formula; symmetry; theory; computed band gap [eV]
K2SnBr6 (potassium hexabromostannate); P2_1/c; HSE06 hybrid DFT; 2.82
Ba2PoI2; R-3m; rev-vdW-DF2; 2.40
SnZn2Se4; P-42m; HSE06 hybrid DFT; 1.46
Be3Tl2S4; Ibam; HSE06 hybrid DFT; 1.82